Calculated properties

| Crystal | System | Functional | Remark | Distance from F to the nearest surface W atom [Å] | Maximum F–W bond distance to the substrate [Å] | Height above the topmost non-hydrogen atom of the adsorbate-free surface [Å] |
|---|---|---|---|---|---|---|
| W(110) (clean surface) | F atom (bonded to 2 W of the surface; one of 3 alike) of the adsorbed product of the step WF4* → WF3* + F* (earlier: WF6 dissociates at its bond to F, then the fragment gives F to the face), surface concentration Γ = 0.88 nm⁻² | r2SCAN+rVV10 | the product may have lower forms | 2.10 | 2.12 | 1.6 |